{"formula": "orthorhombic InRaSb", "sg": "No. 62", "xc": "r2SCAN+rVV10", "reflectance at a wavelength of 450 nm [%]": 43, "reflectance at a wavelength of 550 nm [%]": 47, "reflectance at a wavelength of 633 nm [%]": 43, "reflectance at a wavelength of 650 nm [%]": 43}
{"formula": "rhombohedral InKH", "sg": "No. 166", "xc": "r2SCAN+rVV10", "reflectance at a wavelength of 450 nm [%]": 37, "reflectance at a wavelength of 550 nm [%]": 41, "reflectance at a wavelength of 633 nm [%]": 35, "reflectance at a wavelength of 650 nm [%]": 34}
{"formula": "tetragonal GaNi4Mn3", "sg": "No. 139", "xc": "r2SCAN", "reflectance at a wavelength of 450 nm [%]": 42, "reflectance at a wavelength of 550 nm [%]": 47, "reflectance at a wavelength of 633 nm [%]": 49, "reflectance at a wavelength of 650 nm [%]": 50}
{"formula": "cubic GaCuPdRh", "sg": "No. 216", "xc": "r2SCAN", "reflectance at a wavelength of 450 nm [%]": 52, "reflectance at a wavelength of 550 nm [%]": 55, "reflectance at a wavelength of 633 nm [%]": 53, "reflectance at a wavelength of 650 nm [%]": 53}
{"formula": "tetragonal Zn4Pt5Hf", "sg": "No. 123", "xc": "r2SCAN", "reflectance at a wavelength of 450 nm [%]": 47, "reflectance at a wavelength of 550 nm [%]": 55, "reflectance at a wavelength of 633 nm [%]": 65, "reflectance at a wavelength of 650 nm [%]": 66}
{"formula": "tetragonal Au4Mg4Ba5", "sg": "No. 87", "xc": "r2SCAN", "reflectance at a wavelength of 450 nm [%]": 59, "reflectance at a wavelength of 550 nm [%]": 60, "reflectance at a wavelength of 633 nm [%]": 64, "reflectance at a wavelength of 650 nm [%]": 65}
{"formula": "monoclinic Sn3Ga4In2", "sg": "No. 12", "xc": "r2SCAN", "reflectance at a wavelength of 450 nm [%]": 86, "reflectance at a wavelength of 550 nm [%]": 86, "reflectance at a wavelength of 633 nm [%]": 85, "reflectance at a wavelength of 650 nm [%]": 85}
{"formula": "orthorhombic In6AgLa", "sg": "No. 65", "xc": "r2SCAN", "reflectance at a wavelength of 450 nm [%]": 74, "reflectance at a wavelength of 550 nm [%]": 76, "reflectance at a wavelength of 633 nm [%]": 78, "reflectance at a wavelength of 650 nm [%]": 78}
{"formula": "monoclinic ReCrO4", "sg": "No. 12", "xc": "r2SCAN+U", "reflectance at a wavelength of 450 nm [%]": 28, "reflectance at a wavelength of 550 nm [%]": 30, "reflectance at a wavelength of 633 nm [%]": 32, "reflectance at a wavelength of 650 nm [%]": 31}
{"formula": "orthorhombic GaCo2La6", "sg": "No. 71", "xc": "r2SCAN", "reflectance at a wavelength of 450 nm [%]": 59, "reflectance at a wavelength of 550 nm [%]": 59, "reflectance at a wavelength of 633 nm [%]": 60, "reflectance at a wavelength of 650 nm [%]": 61}
{"formula": "cubic InMgLa2", "sg": "No. 225", "xc": "r2SCAN", "reflectance at a wavelength of 450 nm [%]": 63, "reflectance at a wavelength of 550 nm [%]": 55, "reflectance at a wavelength of 633 nm [%]": 57, "reflectance at a wavelength of 650 nm [%]": 58}
{"formula": "orthorhombic PdMg4La", "sg": "No. 51", "xc": "r2SCAN", "reflectance at a wavelength of 450 nm [%]": 63, "reflectance at a wavelength of 550 nm [%]": 65, "reflectance at a wavelength of 633 nm [%]": 68, "reflectance at a wavelength of 650 nm [%]": 68}